Simulation summary

Within DFT (r2SCAN), ZrTiGeO$_{6}$ (P312, trigonal) is found to have a static dielectric constant of 44.7. Within DFT (r2SCAN), KNO$_{2}$ (Cm, monoclinic) is found to have a static dielectric constant of 4.3. When KNO2 (phase not stated) is measured, the static permittivity is 25 (305 K). Within DFT (r2SCAN), CuScSeS (C2/m, monoclinic) is found to have a static dielectric constant of 17.0. Sr$_{3}$As$_{10}$P$_{4}$ (P2$_{1}$/c, monoclinic) was studied in r²SCAN+rVV10, where its static dielectric constant equals 16.6. elpasolite Rb$_{2}$NaErF$_{6}$ was studied in DFT (r2SCAN), where its static dielectric constant equals 9.7. alpha-ZrNI (Pmmn, orthorhombic) was studied in r²SCAN+D4, where its static dielectric constant equals 15.5. Within DFT (r2SCAN), LiSrAs (P$\bar{6}$m2, hexagonal) is found to have a static dielectric constant of 17.7. Within r²SCAN+rVV10, Fr$_{3}$BiBr$_{6}$ (P4$_{2}$/m, tetragonal) is found to have a static dielectric constant of 8.2. Within DFT (r2SCAN), Ga$_{6}$S$_{7}$ (P$\bar{3}$m1, trigonal) is found to have a static dielectric constant of 9.8. Within r²SCAN+rVV10, KGe2SbTe4 (R-3m) is found to have a static dielectric constant of 181.8. Within r²SCAN+rVV10, BaPtS$_{2}$ (P4/mbm, tetragonal) is found to have a static dielectric constant of 14.6. Within DFT (r2SCAN), Sc$_{2}$ZrO$_{5}$ (P$\bar{1}$, triclinic) is found to have a static dielectric constant of 21.5.